WTiCAl (R3m, #160) by PET-MAD-S 1.6 (machine-learned potential) → bulk elastic modulus 152 GPa
Ti$_2$PdPtSi$_4$ (Pm, #6), on the lattice of Ti2PdNiSi4 by PBEsol (remark: doubtful) → D(E) averaged from about 0.2 eV below to about 0.2 eV above E$_F$ 0.248 states/eV per atom
cubic RbPbI3 (Pm-3m) by MS2 (remark: without LO-TO splitting) → ω$_{max}$(Γ) 70 cm⁻¹
CrVS$_4$ (P-6m2, #187), -1.5% biaxial strain in the (0001) plane by PBE+D3(BJ) → out-of-plane strain ε$_⊥$ for the (0001) orientation 0.631 %
cubic perovskite LaAlO$_3$, +0.8% biaxial strain in the (001) plane by LDA (remark: doubtful) → m$_h$* (harmonic average over directions) 0.888 m₀
HfZrSiGeO8 (I-4m2), -3% uniaxial strain along [110] by PET-OMat-S (machine-learned potential) → volume 11.4 A^3/atom
MnRuNiGe (F-43m, #216), on the lattice of MnCoNiGe by PBEsol → D(E) averaged from about 0.2 eV below to about 0.2 eV above E$_F$ 0.774 states/eV per atom, average band velocity magnitude at E$_F$ 2.784 10⁵ m/s, electron spin polarization in an energy window around E$_F$ -29.07 %, largest local spin magnetic moment μ$_{spin}$ 3.125 Bohr magnetons
TiTaCo$_6$ (P4/mmm, #123), +4.5% biaxial strain in the (100) plane by PBE → unit-cell parameter c 7.577 Å, crystal density 9.798 g/cm^3, average nearest-neighbor distance 2.545 Å, d$_{min}$(Ti–first shell) 2.541 Å, maximum first-shell bond length around titanium 2.665 Å, out-of-plane strain ε$_⊥$ for the (100) orientation -5.471 %
In$_5$Sn$_7$ (I4mm, #107) by RPBE → D(E) averaged from about 0.4 eV below to about 0.4 eV above E$_F$ 0.523 states/eV per atom
ZrSnS$_4$, nanosheet, +0.5% biaxial strain in its plane by PET-OMat-S (machine-learned potential) → strain energy 0.483 meV atom⁻¹, mean in-plane 2D stress (positive = tensile) 0.386 N/m
YInAl$_2$As$_4$ (P4/mmm, #123) by r²SCAN → calculated band gap 0.00 eV
W2SeTe3 (P-3m1), at 2 GPa by PBE+D3(BJ) → volume 22.2 A^3/atom
Cu2InGaO4 (P-3m1), +2.4% biaxial strain in the (10-10) plane by HSE03 (remark: doubtful: it includes the strain energy of another functional's geometry) → strain energy 20.92 meV atom⁻¹
ScSbSe$_2$Te (R3m, #160) by LDA (remark: doubtful: it includes the strain energy of another functional's geometry) → ΔH$_f$ -0.87 eV atom⁻¹
SrAl$_2$SnO$_6$ (I-42m, #121) by HSE06@PBE → calculated band gap 2.49 eV
orthorhombic LuCrO$_3$, at 9 GPa by PET-OMat-S+D3(BJ) (machine-learned potential) (remark: not the ground state) → volume 10.3 A^3/atom
B$_5$P$_3$As$_2$ (R3m, #160), -3% uniaxial strain along [0001] by PET-OMAD-S (machine-learned potential) → strain energy 11.41 meV atom⁻¹, tension-positive uniaxial stress -10.08 GPa
MgAg$_3$ (I4/mmm, #139) by LDA → crystal density 8.856 g/cm^3, average nearest-neighbor distance 2.845 Å, cell parameter a 4.030 Å, unit-cell parameter c 8.034 Å, average distance from the Mg site to its 12 nearest neighbors 2.847 Å
BaMgS$_2$ (R-3m, #166) by PBE → static dielectric constant ε$_0$ 18.2
InYN2 (R3m) by PET-MAD-S 1.6+D3(BJ) (machine-learned potential) → Voigt–Reuss–Hill shear modulus 36.33 GPa, Young's modulus E in the Hill approximation 99.09 GPa, second-order elastic constant C$_{11}$ 191.7 GPa, second-order elastic constant C$_{12}$ 92.39 GPa, second-order elastic constant C$_{13}$ 79.88 GPa, second-order elastic constant C$_{33}$ 203.8 GPa
Mo4InS8 (F-43m) by MACE-MPA-0 (machine-learned potential) → volume 19.0 A^3/atom
Pd$_5$Hg (P3m1, #156) by PBE → volume 16.3 A^3/atom
ScVMnCo (P4mm) by PBEsol → ΔH$_f$ -0.18 eV atom⁻¹
Ba$_7$Fe$_2$Al$_2$Si$_9$ (Fmm2, #42) by PBE → net magnetic moment μ 0.00 μB per atom